Crystal  Symmetry  Case  Functional  Remark  Result
a-InGaZnO4 (cooling rate 3 K/ps)  -  O atom (of a hydroxyl; neighbours Zn at 1.90 Å (which has 4 O), Zn at 1.95 Å (4 O), Zn at 2.03 Å (5 O); H at 1.032 Å; 1.03 Å from the defect) at interstitial H (charge +1; as a hydroxyl; nearest metals Zn at 2.3 Å, Zn at 2.4 Å, Zn at 2.5 Å, Ga at 2.6 Å and In at 2.9 Å)  LAK ΔSCF on r2SCAN geometries  a learned potential made the glass; includes a lasting rearrangement of the glass; without the cell's charged background, about 0.2 eV higher per unit of positive charge  O 1s core-level binding energy shift relative to the O average in the defect-free film 1.15 eV
hydroxylated m-ZrO2(-111) slab with 4.5 bridge-bonded OH per nm² of surface  -  C atom (bonded to 3 C and Ru; one of 2 alike) of intact adsorbed Ru(EtCp)2, at a coverage of 0.75/nm²  HSE06 ΔSCF on r2SCAN+rVV10 geometries  its lab check passed, but had no case like this  binding energy Eb of the carbon 1s level with respect to the vacuum level of the surface without adsorbates (calibrated to one measured line) 289.69 eV
a-HfO2 with OH coverage of 6.7 nm⁻²  -  I atom (bonded to Hf of the surface; accepting an H bond from O) of reacted SiI4 (split into I3Si (on O) and I (on Hf)), at a coverage of 0.84/nm²  r2SCAN+rVV10  one small patch, and a learned potential made the glass; other products may be lower  I–Hf(surf) bond length 3.18 Å; r(H···A) as hydrogen-bond acceptor from O–H 2.78 Å; z − z(top heavy atom of the adsorbate-free surface) -1.0 Å
Si0.5Ge0.5(100), with OH on each dimer's Si and H on its Ge, on alternate sides of the row  -  Cl atom (bonded to Hf; one of 4 alike) of intact adsorbed HfCl4, coverage 0.82 per nm²  HSE06 ΔSCF on r2SCAN+rVV10 geometries  not checked against measurements; one random arrangement of the alloy  Cl 2p3/2 BE shift (reference: Cl attached to Hf in HfCl4 vapor) -2.03 eV
zinc-blende InP  F-43m  Se on P's site, in its lowest form at each charge  r²SCAN  -  relaxation volume for q = +1, EF at the VBM 8.8 Å³; relaxation volume in charge state +1 with the Fermi level at the conduction band minimum 22.5 Å³; strain derivative of the defect formation energy, dE_f/dε, for biaxial tension in the (001) plane, q = +1, EF at the VBM -34 meV/%; rate of change of formation energy with axial tensile strain, stress applied along [110] only, charge +1, electron chemical potential at the valence band maximum -17 meV/%
α-quartz SiO2  #154  S–Ge complex (S_O–Ge_Si), charge +1, spin 1/2, about C1 symmetry, nucleus: O with 2 Si at 1.62 Å, 2.88 Å from the atom with the most spin  r2SCAN on HSE06 geometries  in a test radical the isotropic part was over 25% off the all-electron value  isotropic ¹⁷O hyperfine constant A_iso -13.9 MHz; anisotropic part b of the ¹⁷O hyperfine interaction (A∥ = a_iso + 2b) -6.08 MHz
gas-phase dissociation NbCl5(NHMe2) → NbCl5 + HNMe2  -  -  ωB97M-V//ωB97X-D3(BJ)  not checked against measurements  energy required to break the bond at T = 0 K 1.22 eV
Ge(100)-(2×1) with every dimer capped by one SH and one H, the SH groups aligned on one side of the row  -  C atom (in C2H6In; bonded to 3 H and In; one of 2 alike) of the adsorbed product of the step S-H* + InMe3 → S-InMe2* + CH4, at a coverage of 0.78/nm²  r2SCAN ΔSCF on r2SCAN+rVV10 geometries  its lab check passed, but had no case like this; the product may have lower forms  binding energy Eb of the carbon 1s level with respect to the vacuum level of the surface without adsorbates (calibrated to one measured line) 288.55 eV
hydroxyl-covered wurtzite-type ZnO(0001) bearing 5.6 bridge-bonded OH groups per square nanometer  -  surface O atom (bonded to H and 2 Zn; donating an H bond to O; 0.1 Å above the adsorbate-free surface's top heavy atom) beside the adsorbed product of the step O-Ga(NMe2)2* + H2O → O-Ga(NMe2)(OH)* + HNMe2 (earlier: Ga(NMe2)3 monomer binds at O-H and loses NMe2 as HNMe2), at a coverage of 0.92/nm²  r2SCAN ΔSCF on r2SCAN+rVV10 geometries  its lab check passed, but had no case like this; the slab has an unscreened polarization field; the product may have lower forms  final-state (screening) contribution to the O 1s binding energy shift from the substrate line 0.78 eV
CH3 adsorbed on Ru(0001) precovered with 5.9 CH3 per nm²  -  1.02 nm² cell  RPBE//rev-vdW-DF2  the same calculation in rev-vdW-DF2 missed its lab check on clean surfaces  chemisorption or physisorption energy (negative if bound) -1.47 eV; change in adsorption energy relative to the clean surface (positive = weaker binding) 0.32 eV
luzonite Ga3AlAs4  #215  interstitial Ta atom (Ta_i), ordered phase of the alloy  DD-RSH-CAM  a lower state may be missing; this method missed its lab check on levels  ZPL for capture of a valence-band hole (initial charge state +1) 0.95 eV; Franck-Condon shift dFC for capture of a hole by a center of charge +1 0.15 eV; average phonon energy for hole capture in charge state +1 24 meV; lower bound on the electron–phonon coupling strength (Huang–Rhys S) for hole capture at defect charge +1 6.4; crossing-point barrier for nonradiative multiphonon hole capture by the center in charge state +1 1.05 eV; PL peak position for radiative hole capture by the +1 charge state 0.80 eV
surface dissociation step CN(ad) → C(ad) + N(ad) on RuAl(110), Al/Ru termination  -  -  rev-vdW-DF2  the surface itself rearranges  transition-state C–N bond length for the bond being broken 1.74 Å; magnitude of the imaginary frequency at the transition state in the rigid-slab approximation 299 cm-1; Bader charge on the adsorbate in the transition state (net) -2.20 e; change in forward activation energy on including zero-point energy -0.04 eV
interstitial H atom near the interface of Al2SiO5 with GaN(0001)  -  0.3 Å from interface 2 toward the GaN bulk, N-polar GaN(000-1) in contact with Al2SiO5, +1 charge state bonded to 1 N, -1 charge state bonded to 1 Si  HSE06  one site in one model; the H stays a proton, with its electrons on the stack's own atoms; this method missed its lab check  disproportionation energy U_eff for 2 D^q → D^(q+1) + D^(q−1), q = 0 -1.38 eV
a-GaZnO (Ga:Zn = 2:1)  -  Ga atom (bonded to 4 O; 3.67 Å from the defect) at interstitial H (charge -1; as H on metal; nearest metals Ga at 1.6 Å, Zn at 1.9 Å, Ga at 3.0 Å, Ga at 3.3 Å and Ga at 3.6 Å)  r²SCAN  such values missed their lab check; a learned potential made the glass; usually not the lowest form at this charge; includes a lasting rearrangement of the glass; the sign means little, as η is near 1  ⁷¹Ga quadrupolar coupling constant C_Q 11.8 MHz; EFG asymmetry parameter η 0.95
AlN  -  substitutional Ti impurity at the Al site (Ti_Al), charge -1, spin 1, about C3v symmetry, nucleus: Al with 4 N at 1.84 to 1.92 Å, 3.22 Å from the atom with the most spin, mean of 3 alike  DD-PBE0 on HSE06 geometries  the isotropic part lacks core polarization  a_iso(²⁷Al) 2.57 MHz; axial part b of the aluminum-27 hyperfine interaction (A∥ = A_iso + 2b) -0.30 MHz
initially bare Mo(100), then modified (added Cl: 1.3 per nm²)  -  recoil ejection of MoCl from the surface, kick along the outward normal to the group MoCl as a whole with ligands that it shared with its neighbours, which has 9 Mo-Mo and 1 Cl-Mo bonds to the surface and whose Mo lies 2.11 Å below the highest atom, 0.79 nm² cell at 0 K, one trajectory after a recoil of 8.232 eV  r2SCAN molecular dynamics  -  change in MoCl height from 0 to 15.9 fs 0.53 Å; change in MoCl height from 0 to 33.59 fs 1.06 Å; change in MoCl height from 0 to 53.54 fs 1.56 Å; change in MoCl height from 0 to 76.5 fs 2.07 Å; change in MoCl height from 0 to 101.5 fs 2.53 Å; change in MoCl height from 0 to 131 fs 3.00 Å
amorphous indium gallium zinc oxide with an atomic ratio of In:Ga:Zn = 2:3:1  -  O atom (bonded to 1 In, 1 Ga and 2 Zn; 3.53 Å from the defect) at interstitial H (charge +1; as a hydroxyl; nearest metals Ga at 2.5 Å, In at 2.6 Å, Ga at 2.7 Å, In at 2.9 Å and Ga at 2.9 Å)  HSE06 on r2SCAN geometries  such values missed their lab check; a learned potential made the glass  ¹⁷O quadrupolar coupling constant C_Q 2.25 MHz
cleavage of the Si–Si bond in the Si cluster model SiH2(SiH3)-SiH3 by aqueous F⁻  -  2 extra explicit H2O, [etchant] = 1 M, associative pathway  ωB97M-V/C-PCM//B3LYP-D4  this method missed its lab check; the change with temperature is unreliable; rough, as its top isn't a saddle  log10 of the reaction rate per bond in 1/s from the Eyring equation at 80 °C with 1 M etchant 0.2
P63mc GaN containing 2.7×10²¹ cm⁻³ of Ca_Ga substitutional defects (6.25% of Ga sites)  -  neutral dopants in a periodic supercell, undoped r2SCAN lattice parameters, without SOC  LAK on r2SCAN geometries  not checked against measurements  host-core-aligned shift of the conduction band minimum (CBM) with doping 0.119 eV; fraction of spectral weight preserved at the conduction band edge 94 %; fraction of the conduction band edge state on calcium 0.4 %; conduction band edge spin splitting (minority minus majority) 0.034 eV
β-Si3N4(0001) with 6.0 NH2/nm² and 6.0 NH/nm²  -  band of the N-H stretch of weakly hydrogen-bonded NH bonded to two Si (one mode per cell) at the reacting site after the step N-H* + HfCl4 → N-HfCl3* + HCl, cell area 1.5 nm²  r2SCAN+rVV10  such values missed their lab check in r2SCAN+rVV10; the product may have lower forms  harm. freq. 3493 cm-1; harmonic frequency with H replaced by D 2553 cm-1
a-InGaO (In:Ga = 2:1)  -  Ga atom (bonded to 4 O; 3.32 Å from the defect) at interstitial H (charge -1; as a hydroxyl; nearest metals In at 2.4 Å, In at 2.5 Å, In at 2.5 Å, In at 2.9 Å and Ga at 3.2 Å)  HSE06 on r2SCAN geometries  such values missed their lab check; a learned potential made the glass; it may ionize in a larger cell; metals trap two of the electrons, and in HSE06 such forms are almost never as stable as charge +1; includes a lasting rearrangement of the glass  ⁷¹Ga quadrupolar coupling constant C_Q 21.3 MHz
alpha-Al2O3  R-3c  C on O's site next to Zn on Al's site, charge 0, spin 1/2, about C1 symmetry, nucleus: Al with 5 O at 1.80 to 2.03 Å and 1 C at 2.00 Å, 2.0 Å from the atom with the most spin  PBEsol on HSE06 geometries  this charge is never the stable one  Voronoi spin population of the atom 0.025 electrons
a-InZnO (In:Zn = 1:2)  -  Zn atom (bonded to 3 O; to 4 O without the defect; 1.63 Å from the defect) at an O vacancy (charge 0; the missing O was bonded to 2 In and 1 Zn; nearest metals Zn at 1.6 Å, In at 1.7 Å, In at 1.8 Å, In at 3.3 Å and Zn at 3.6 Å)  LAK on r2SCAN geometries  such values missed their lab check; a learned potential made the glass  ⁶⁷Zn quadrupolar coupling constant C_Q -9.9 MHz
Si vacancy near the Si2N2O/Si(001) interface  -  2.3 Å into Si from interface 1, 4-fold Si-coordinated site  HSE06  one site in one model; one charge is only metastable; a nearby site is lower; a lower state of another sort isn't counted; includes a wider rearrangement of the stack; this method missed its lab check  Et − Ev (0/-1), Si 1.63 eV; energy from the 0/-1 defect level up to the conduction band minimum of silicon -0.51 eV; 0/-1 CTL referenced to the VBM of amorphous Si2N2O 3.13 eV; E_CBM(a-Si2N2O) − ε(0/-1) 1.88 eV